First-principles data

When a 6-atom Fe cluster on Ru(0001) (lowest form found, unreacted with the surface) is calculated with r2SCAN+rVV10 (remark: this method missed its lab check; a larger cell may hold a lower, longer shape; its magnetic state differs between methods), the energy to split into adsorbed clusters of 4 and 2 atoms is 0.52 eV.